DFT results

compound, case, theory, remark, relative energy with respect to the bulk rutile phase (P42/mnm) [meV per cation]
unsupported ultrathin film of rutile-phase TiO2 (P42/mnm) consisting of 5 cation planes parallel to (001), uncovered surfaces, r²SCAN+rVV10, not checked against measurements; these methods wrongly put other TiO2 phases below rutile, 1082.3